{"formula": "monoclinic Na4RuIrO6", "sg": "C2", "xc": "MACE-MPA-0 (machine-learned potential)", "S-wave velocity of the polycrystalline material [km/s]": 2.826, "Debye temperature from elastic constants [K]": 411.7}
{"formula": "Na3Ba2SrP3", "sg": "Amm2", "xc": "MACE-MPA-0 (machine-learned potential)", "S-wave velocity of the polycrystalline material [km/s]": 2.574, "Debye temperature from elastic constants [K]": 281.2}
{"formula": "TaNbAsP", "sg": "Cm", "xc": "PET-OMat-S (machine-learned potential)", "S-wave velocity of the polycrystalline material [km/s]": 3.278, "Debye temperature from elastic constants [K]": 423.2}
{"formula": "tetragonal Ba4F4I3Cl", "sg": "I4mm", "xc": "SevenNet-l3i5 (machine-learned potential)", "S-wave velocity of the polycrystalline material [km/s]": 1.407, "Debye temperature from elastic constants [K]": 150.5}
{"formula": "rhombohedral ScInAl2O6", "sg": "R3", "xc": "MACE-MPA-0 (machine-learned potential)", "S-wave velocity of the polycrystalline material [km/s]": 4.333, "Debye temperature from elastic constants [K]": 655.4}
{"formula": "monoclinic Hf6ZrTiN8", "sg": "Cm", "xc": "SevenNet-l3i5 (machine-learned potential)", "S-wave velocity of the polycrystalline material [km/s]": 3.308, "Debye temperature from elastic constants [K]": 486.1}
{"formula": "monoclinic Ca2CdC3N6", "sg": "C2/m", "xc": "MACE-MPA-0 (machine-learned potential)", "S-wave velocity of the polycrystalline material [km/s]": 2.801, "Debye temperature from elastic constants [K]": 384.5}
{"formula": "cubic Fe6AlInC2", "sg": "Fm-3m", "xc": "GGA-PBEsol", "remark": "doubtful", "S-wave velocity of the polycrystalline material [km/s]": 3.729, "Debye temperature from elastic constants [K]": 564.3}
{"formula": "Ti4NbRuC3N3", "sg": "Pm", "xc": "PET-MAD-S 1.6 (machine-learned potential)", "S-wave velocity of the polycrystalline material [km/s]": 4.721, "Debye temperature from elastic constants [K]": 721.7}
{"formula": "monoclinic Na3LiH8O4Cl4", "sg": "C2/m", "xc": "SevenNet-0 (machine-learned potential)", "S-wave velocity of the polycrystalline material [km/s]": 2.439, "Debye temperature from elastic constants [K]": 338.0}
{"formula": "TiCr2Mo3N6", "sg": "P-31m", "xc": "MACE-MPA-0 (machine-learned potential)", "S-wave velocity of the polycrystalline material [km/s]": 5.034, "Debye temperature from elastic constants [K]": 791.5}
{"formula": "orthorhombic KSn2SiP3", "sg": "Pmc21", "xc": "PET-OMAD-S (machine-learned potential)", "S-wave velocity of the polycrystalline material [km/s]": 1.948, "Debye temperature from elastic constants [K]": 218.2}
{"formula": "Ta2NbW3C5", "sg": "P1", "xc": "PET-MAD-S 1.6 (machine-learned potential)", "S-wave velocity of the polycrystalline material [km/s]": 3.195, "Debye temperature from elastic constants [K]": 472.6}
{"formula": "monoclinic Si6Ge2CSn3", "sg": "Cm", "xc": "SevenNet-0 (machine-learned potential)", "remark": "doubtful: it relaxed to a cell whose proportions differ from the given one's by over 8%", "S-wave velocity of the polycrystalline material [km/s]": 2.167, "Debye temperature from elastic constants [K]": 258.4}
{"formula": "monoclinic Cd2AsP3", "sg": "C2", "xc": "PET-OMAD-S (machine-learned potential)", "S-wave velocity of the polycrystalline material [km/s]": 2.258, "Debye temperature from elastic constants [K]": 265.5}
{"formula": "rhombohedral BaCaPt3O8", "sg": "R3m", "xc": "GGA-PBE", "S-wave velocity of the polycrystalline material [km/s]": 2.195, "Debye temperature from elastic constants [K]": 297.9}
{"formula": "monoclinic HfGeZrTiO8", "sg": "P2", "xc": "PBEsol+U", "S-wave velocity of the polycrystalline material [km/s]": 3.017, "Debye temperature from elastic constants [K]": 436.1}
{"formula": "TaNb3P4", "sg": "C2", "xc": "PET-OMat-S (machine-learned potential)", "S-wave velocity of the polycrystalline material [km/s]": 3.826, "Debye temperature from elastic constants [K]": 501.3}
{"formula": "GeSnSi2O8", "sg": "Immm", "xc": "MACE-MPA-0 (machine-learned potential)", "S-wave velocity of the polycrystalline material [km/s]": 5.049, "Debye temperature from elastic constants [K]": 786.4}
{"formula": "orthorhombic Ti2GaAl", "sg": "Pmmm", "xc": "GGA-PBE", "S-wave velocity of the polycrystalline material [km/s]": 3.715, "Debye temperature from elastic constants [K]": 487.4}
{"formula": "trigonal Mg3ZnCd2S3Se3", "sg": "P31m", "xc": "SevenNet-0 (machine-learned potential)", "S-wave velocity of the polycrystalline material [km/s]": 2.157, "Debye temperature from elastic constants [K]": 245.4}
{"formula": "monoclinic Ti4Ni4PtGeSi2", "sg": "Pm", "xc": "PET-OMat-S (machine-learned potential)", "S-wave velocity of the polycrystalline material [km/s]": 3.018, "Debye temperature from elastic constants [K]": 418.9}
{"formula": "monoclinic CsK3Se2S4", "sg": "Cm", "xc": "PET-OMAD-S+D3(BJ) (machine-learned potential)", "S-wave velocity of the polycrystalline material [km/s]": 1.995, "Debye temperature from elastic constants [K]": 222.1}
{"formula": "tetragonal Al5P2As3", "sg": "I-4m2", "xc": "GGA-PBEsol", "S-wave velocity of the polycrystalline material [km/s]": 3.617, "Debye temperature from elastic constants [K]": 428.4}
{"formula": "monoclinic In3Sb3SeTe4S4", "sg": "Cm", "xc": "MACE-MPA-0+D3(BJ) (machine-learned potential)", "S-wave velocity of the polycrystalline material [km/s]": 1.407, "Debye temperature from elastic constants [K]": 156.6}
{"formula": "tetragonal Al3PAs2", "sg": "I-4m2", "xc": "GGA-PBEsol", "S-wave velocity of the polycrystalline material [km/s]": 3.548, "Debye temperature from elastic constants [K]": 419.0}
{"formula": "Ag6AsPS6", "sg": "R3", "xc": "PET-OMat-S (machine-learned potential)", "remark": "doubtful: it relaxed to a cell whose proportions differ from the given one's by over 8%", "S-wave velocity of the polycrystalline material [km/s]": 1.089, "Debye temperature from elastic constants [K]": 130.0}
{"formula": "Cd3HgTe3S", "sg": "Cm", "xc": "Stillinger-Weber (force field)", "S-wave velocity of the polycrystalline material [km/s]": 1.829, "Debye temperature from elastic constants [K]": 192.8}
{"formula": "monoclinic Ca4IBr7", "sg": "Cm", "xc": "PET-OMat-S (machine-learned potential)", "S-wave velocity of the polycrystalline material [km/s]": 1.743, "Debye temperature from elastic constants [K]": 176.8}
{"formula": "monoclinic In4Ga2ScAlN8", "sg": "C2", "xc": "PET-MAD-S 1.6 (machine-learned potential)", "S-wave velocity of the polycrystalline material [km/s]": 3.432, "Debye temperature from elastic constants [K]": 478.0}
{"formula": "triclinic Hg2Mg3Zn3S4Se4", "sg": "P1", "xc": "PET-OMat-S+D3(BJ) (machine-learned potential)", "S-wave velocity of the polycrystalline material [km/s]": 1.985, "Debye temperature from elastic constants [K]": 231.6}
{"formula": "monoclinic Cs4Sb3AsP2", "sg": "Cm", "xc": "PET-OMat-S (machine-learned potential)", "S-wave velocity of the polycrystalline material [km/s]": 1.105, "Debye temperature from elastic constants [K]": 102.5}